Simulation summary

Hf4Zr2FeAs2 (space group Amm2, no. 38) was studied in PBEsol+DMFT, where its max. long-lived d moment (PM state) equals 0.298 Bohr magnetons, its largest instantaneous d-electron local moment equals 1.765 Bohr magnetons and its m*/m_band equals 1.091. Ti-site Mn (8-fold site) in Ti5Ge3O (space group P6_3/mcm, no. 193) (1 out of 20) was studied in PBEsol+DMFT, where its max. long-lived d moment (PM state) equals 0.975 Bohr magnetons and its largest instantaneous d-electron local moment equals 2.223 Bohr magnetons. Within PBEsol+DMFT, S-site Te (next to 3 Sn) in VSn3S8 (space group R-3m, no. 166) (1 out of 16) is found to have a max. long-lived d moment (PM state) of 1.312 Bohr magnetons and a largest instantaneous d-electron local moment of 2.063 Bohr magnetons. Within PBEsol+DMFT, the (1 0 0) CuAl2-type iron digermanide surface (slab thickness = 8.7 Å) is found to have a max. long-lived d moment (PM state) of 1.069 Bohr magnetons, a largest instantaneous d-electron local moment of 1.977 Bohr magnetons and a m*/m_band of 2.454. Within PBEsol+DMFT, the (0 0 1) Pt5PdCu6 surface (space group P2/m, no. 10) (slab thickness = 6.5 Å) is found to have a max. long-lived d moment (PM state) of 0.042 Bohr magnetons, a largest instantaneous d-electron local moment of 0.655 Bohr magnetons and a m*/m_band of 1.005. Within PBEsol+DMFT, Ti-site Mg in TiIrCoSi (space group F-43m, no. 216) (25% Mg substitution) (remark: not the ground state) is found to have a max. long-lived d moment (PM state) of 0.972 Bohr magnetons and a largest instantaneous d-electron local moment of 1.551 Bohr magnetons. Within PBEsol+DMFT, Co3InN (space group Pm-3m) is found to have a max. long-lived d moment (PM state) of 0.556 Bohr magnetons and a largest instantaneous d-electron local moment of 1.496 Bohr magnetons. A thin (101)-oriented layer of Zr2TiZn3 (~12 Å thick ({310} of the parent cubic lattice), outermost Zn replaced by Mg) was studied in PBEsol+DMFT, where its max. long-lived d moment (PM state) equals 0.519 Bohr magnetons, its largest instantaneous d-electron local moment equals 1.813 Bohr magnetons and its m*/m_band equals 1.156. Within PBEsol+DMFT, the (1 0 0) TiCo3 surface (space group I4/mmm, no. 139) (slab thickness = 3.6 Å) is found to have a max. long-lived d moment (PM state) of 0.656 Bohr magnetons, a largest instantaneous d-electron local moment of 1.627 Bohr magnetons and a m*/m_band of 2.015. Within PBEsol+DMFT, NbCrPt6 (space group P4/mmm, no. 123) is found to have a max. long-lived d moment (PM state) of 4.046 Bohr magnetons and a largest instantaneous d-electron local moment of 4.178 Bohr magnetons. Within PBEsol+DMFT, V4AlC2P (space group P-6m2) is found to have a max. long-lived d moment (PM state) of 0.141 Bohr magnetons and a largest instantaneous d-electron local moment of 1.789 Bohr magnetons. Zn substituting for Co in Ir2CoNi (space group I4/mmm) (11.1% Zn) was studied in PBEsol+DMFT, where its max. long-lived d moment (PM state) equals 0.428 Bohr magnetons and its largest instantaneous d-electron local moment equals 1.541 Bohr magnetons. A neutral O vacancy (site 2 of 3) in double perovskite La2CoPtO6 (40-site supercell) was studied in PBEsol+DMFT, where its max. long-lived d moment (PM state) equals 2.792 Bohr magnetons and its largest instantaneous d-electron local moment equals 2.837 Bohr magnetons. the (0 1 0) MnSnSb2O8 surface (space group Cmmm, no. 65) (slab thickness = 3.4 Å) was studied in PBEsol+DMFT (remark: not the ground state), where its max. long-lived d moment (PM state) equals 3.855 Bohr magnetons and its largest instantaneous d-electron local moment equals 3.937 Bohr magnetons. Within PBEsol+DMFT, Ta2Mo2SSe6I (space group Pm) (close pair) is found to have a max. long-lived d moment (PM state) of 0.196 Bohr magnetons and a largest instantaneous d-electron local moment of 1.783 Bohr magnetons. An isolated sheet of ZrV2SnSe8 (space group C2, no. 5) (1-layer slab) was studied in PBEsol+DMFT, where its max. long-lived d moment (PM state) equals 1.195 Bohr magnetons, its largest instantaneous d-electron local moment equals 2.048 Bohr magnetons and its m*/m_band equals 1.802. RhCu4Al5 (space group P4/m, no. 83) was studied in PBEsol+DMFT, where its max. long-lived d moment (PM state) equals 0.045 Bohr magnetons, its largest instantaneous d-electron local moment equals 1.059 Bohr magnetons and its m*/m_band equals 1.014. Within PBEsol+DMFT, F-site S (site 1 of 3) in CaTiF5 (space group C2/c, no. 15) (1 out of 20) is found to have a max. long-lived d moment (PM state) of 0.982 Bohr magnetons and a largest instantaneous d-electron local moment of 1.220 Bohr magnetons. Within PBEsol+DMFT, CoNi4 (space group I4/m, no. 87) is found to have a max. long-lived d moment (PM state) of 1.308 Bohr magnetons, a largest instantaneous d-electron local moment of 1.761 Bohr magnetons and a m*/m_band of 2.711. Co-site Ga in chi-WCo3 (5.56% Ga substitution) was studied in PBEsol+DMFT, where its max. long-lived d moment (PM state) equals 0.214 Bohr magnetons and its largest instantaneous d-electron local moment equals 1.459 Bohr magnetons. Within PBEsol+DMFT, TiPdPb (space group F-43m) is found to have a max. long-lived d moment (PM state) of 0.045 Bohr magnetons and a largest instantaneous d-electron local moment of 1.650 Bohr magnetons. Within PBEsol+DMFT, orthorhombic lanthanum cuprate is found to have a max. long-lived d moment (PM state) of 0.790 Bohr magnetons and a largest instantaneous d-electron local moment of 0.918 Bohr magnetons. Within PBEsol+DMFT, MoMnIr2 (space group P4/mmm, no. 123) is found to have a max. long-lived d moment (PM state) of 1.157 Bohr magnetons and a largest instantaneous d-electron local moment of 2.313 Bohr magnetons. baddeleyite-type titanium dioxide (space group P2_1/c, no. 14) was studied in PBEsol+DMFT, where its max. long-lived d moment (PM state) equals 0.000 Bohr magnetons and its largest instantaneous d-electron local moment equals 1.164 Bohr magnetons.